DFT results

formula & case & theory & remark & result \\
\hline
GaN(10-10) with NH2 on every surface Ga and H on every surface N, one per atom & reaction N-GaMe2* + NH2 → N-GaMe(NH2)* + Me (ligand's substitution by a radical; following N-H* + GaMe3 → N-GaMe2* + CH4; the grafted Ga is bonded to one N and one NH2 of the surface), 0.99 nm² cell & r²SCAN+rVV10 & - & formed Ga-N bond length in the final state (FS) 1.91 Å \\
adsorbed Sb cluster of size n = 4 on Ag(111) & unreacted with the surface & RPBE & the same calculation in r2SCAN+rVV10 missed its lab check & heaped or upright minus flat-lying energy difference 1.02 eV \\
Ga-Zn-O in the amorphous phase (Ga:Zn at. ratio 1:1) & O atom (neighbours Ga at 1.82 Å (which has 4 O), Zn at 1.89 Å (3 O), Ga at 1.89 Å (4 O); 2.89 Å from the defect) at an O vacancy (charge +2; the missing O was bonded to 2 Ga and 2 Zn; nearest metals Ga at 1.9 Å, Zn at 2.2 Å, Zn at 2.3 Å, Ga at 3.3 Å and Zn at 3.6 Å), 1 eV broadening, energy scale calibrated to ZnO's measured peak & r²SCAN with half a core hole & not checked against measurements; a learned potential made the glass; includes a lasting rearrangement of the glass & X-ray absorption cross section at the single peak of the oxygen K edge 1.16 Mb \\
the intermediate in the aqueous cleavage of the In-O bond of InCl2(H2O)-OIn(OH)2(H2O) (a cluster model of In2O3) by F⁻ & 3 further explicit waters, etchant at 1 mol/L, a path on which the metal first binds the new group; at this point: with the bond whole and a new group other than water on the metal & ωB97M-V/SMD//B3LYP-D4 & - & In-O Wiberg bond order (bond to the leaving group) 0.35; IAO atomic charge at the In centre 1.34 e; IAO charge on the leaving O -0.91 e; WBI(In–F, new bond) 0.35 \\